Calculated properties

Compound & Symmetry & Case & Functional & Remark & Result & measured \\
\hline
HfTa₃O₈ & #12 & keeping the HfTi₃O₈ lattice & DFT (PBEsol) & - & DOS within ~0.4 eV of EF 0.476 states/eV per atom & - \\
marcasite-type ruthenium diarsenide & #58 & +0.5% uniaxial strain parallel to [010] & GW (G₀W₀@PBE) & doubtful: the k-points may have missed a band edge, or a crossing of bands & calculated bandgap energy 0.80 eV & unstrained RuAs2 (Pnnm): optical gap = 0.8 eV (powder, 295 K, approximate, diffuse reflectance) \\
ZnCu2 & I4/mmm & - & PW91 & - & DOS within ~0.2 eV of EF 0.282 states/eV per atom & - \\
nickel disilicide (NiSi₂) & #225 & - & DFT (PBEsol) & - & crystal density 4.874 g cm⁻³; mean distance to the closest neighbouring atom 2.334 Å; a-axis length 5.389 Å; mean Ni-site bond distance (CN = 8) 2.334 Å & density = 4.83 g/cm³, a = 5.395 Å (fluorite) \\